First-principles data

DFT-LDA predicts that an isolated sheet of triclinic HMnCl3 (space group P-1, no. 2) (2 layers) (remark: not the ground state) has an EA of 4.76 eV.